Calculated properties

ordered In₀.₅Al₀.₅SnO₃ (R3); DFT (PBEsol); a-axis lattice constant: 5.441 angstrom; cell parameter along the c axis: 14.42 angstrom